DFT-HSE06 run on CdMg3S3Se (space group Pmm2) finished: calculated bandgap = 3.44 eV
AM05 run on Fr1 I2 K1 (space group R3̄m) finished: calculated bandgap = 3.68 eV
DD-RSH-CAM run on Cs1 F1 H1 (space group C2/m), external pressure of 3 GPa finished: calculated bandgap = 10.57 eV
r2SCAN+rVV10 run on Ag1 Ga1 Hf2 (space group Fm3̄m) finished: calculated bandgap = 0.00 eV
DFT-PBEsol run on Al1 Cu1 La1 Si2 (space group I4mm) finished: calculated bandgap = 0.00 eV
DFT-r2SCAN run on Al3 As2 Sb1 (space group I4̄m2), under biaxial strain of -4.5% in the (001) plane, other dimensions fixed finished: calculated bandgap = 1.12 eV
DFT-PBEsol run on trigonal silver fulminate (AgNCO) (space group R-3), at 12 GPa finished: calculated bandgap = 2.78 eV
sX-LDA run on Sr2CaMg6Sb6 (space group P-31m) finished: calculated bandgap = 1.20 eV